Simulation summary

Compound & Symmetry & Case & Functional & Result & experiment \\
\hline
monoclinic Cd4 Hg2 S1 Se1 Te4 & C2 & - & HSE06 & theoretical minimum direct energy gap 0.839 eV & - \\
Ga$_{2}$PBr & P3m1, #156 & - & rev-vdW-DF2 & average volume per atom 28.1 Å³ per atom & - \\
ordered Ga$_{0.75}$Al$_{0.25}$Sb$_{0.5}$As$_{0.5}$ & P3m1, #156 & - & PBEsol & average volume per atom 25.8 Å³ per atom & - \\
GaAlNAs & P3m1, #156 & +0.8% biaxial strain in the (0001) plane & PBEsol & density of electronic states g(E) within roughly 0.2 eV on either side of the Fermi level 0.099 states/eV per atom; energy difference ΔE with respect to the unstrained lattice 1.294 meV per atom; average in-plane stress (tensile positive) 1.605 GPa & - \\
Sn$_{2}$NBr & - & isolated sheet, +1.6% uniaxial strain in its plane, at right angles to a shortest lattice vector & PW91 & conduction band minimum below the vacuum level 4.79 eV & - \\
4H-SiC & - & started as P63mc (form 1) & PBE+D3(BJ) & theoretical minimum direct energy gap 3.418 eV & SiC (3C, F-43m): smallest direct gap = 6.0 eV (298 K) \\
ZrSnSe$_{4}$ & - & isolated sheet, -0.8% biaxial strain in its plane & LDA & average nearest-neighbor distance ⟨d$_{NN}$⟩ 2.663 Å; vertical distance between the top and bottom atoms 3.210 Å; shortest Sn–X distance (X in the first shell) 2.673 Å; first-shell Sn bond distance (max.) 2.752 Å & - \\
WMoTe4 & - & sheet, +2.4% biaxial strain in its plane & HSE06@PBE & theoretical minimum direct energy gap 1.453 eV & - \\